gaseous Ru(NH2)2 (name: diamidoruthenium) was studied in binary-encounter-Bethe (BEB) theory on G0W0 levels//ωB97X-D3(BJ) (remark: not checked against measurements; a ground state's spin is unsure), where its total electron-impact ionization cross section at 50 eV equals 13.1 Å², its total electron-impact ionization cross section at 70 eV equals 13.6 Å², its total electron-impact ionization cross section at 100 eV equals 13.2 Å², its total electron-impact ionization cross section at 200 eV equals 10.6 Å², its total electron-impact ionization cross section at 500 eV equals 6.28 Å² and its total electron-impact ionization cross section at 1000 eV equals 3.82 Å².

Within binary-encounter-Bethe (BEB) theory on G0W0 levels//ωB97X-D3(BJ), gaseous Hnacnac (name: N,N'-dimethyl-2,4-pentanediimine (enamine)) (remark: not checked against measurements) is found to have a total electron-impact ionization cross section at 50 eV of 23.4 Å², a total electron-impact ionization cross section at 70 eV of 24.7 Å², a total electron-impact ionization cross section at 100 eV of 23.9 Å², a total electron-impact ionization cross section at 200 eV of 18.9 Å², a total electron-impact ionization cross section at 500 eV of 11.0 Å² and a total electron-impact ionization cross section at 1000 eV of 6.66 Å².

gaseous GeMe2(OMe) (name: methoxodimethylgermanium) was studied in binary-encounter-Bethe (BEB) theory on G0W0 levels//ωB97X-D3(BJ) (remark: not checked against measurements), where its total electron-impact ionization cross section at 50 eV equals 14.4 Å², its total electron-impact ionization cross section at 70 eV equals 15.1 Å², its total electron-impact ionization cross section at 100 eV equals 14.6 Å², its total electron-impact ionization cross section at 200 eV equals 11.4 Å², its total electron-impact ionization cross section at 500 eV equals 6.65 Å² and its total electron-impact ionization cross section at 1000 eV equals 4.01 Å².

gaseous MoH (name: molybdenum monohydride) was studied in binary-encounter-Bethe (BEB) theory on G0W0 levels//ωB97X-D3(BJ) (remark: not checked against measurements), where its total electron-impact ionization cross section at 50 eV equals 7.68 Å², its total electron-impact ionization cross section at 70 eV equals 7.63 Å², its total electron-impact ionization cross section at 100 eV equals 7.14 Å², its total electron-impact ionization cross section at 200 eV equals 5.45 Å², its total electron-impact ionization cross section at 500 eV equals 3.13 Å² and its total electron-impact ionization cross section at 1000 eV equals 1.88 Å².